Simulation summary

Crystal	System	Theory	Remark	Result
C2H4 adsorbed on Mo(110)-(2×1)-O with 0.5 ML O in threefold hollows	adsorbed as the whole molecule, 0.89 per square nanometre	rev-vdW-DF2	not checked against measurements; a bond of the surface opens	adsorption energy E_ads (negative = exothermic) -1.17 eV
(0001) face of β-Si3N4 with 6.0 × 10¹⁴ NH2/cm² and 6.0 × 10¹⁴ NH/cm²	recoil ejection of Si(NH2) from the surface, one run with Si(NH2) recoiling as a unit at an initial 22.62 eV along the outward normal, bound to the surface by 3 Si–N bonds, its Si starting 2.27 Å below the uppermost atom, 1.50 nm² supercell at 0 K	r2SCAN molecular dynamics	-	vertical displacement of Si(NH2) at 5.4 fs 0.530 angstrom; vertical displacement of Si(NH2) at 10.84 fs 1.01 angstrom; vertical displacement of Si(NH2) at 17.65 fs 1.54 angstrom; vertical displacement of Si(NH2) at 25.56 fs 2.04 angstrom; vertical displacement of Si(NH2) at 35.01 fs 2.55 angstrom; vertical displacement of Si(NH2) at 45.03 fs 3.02 angstrom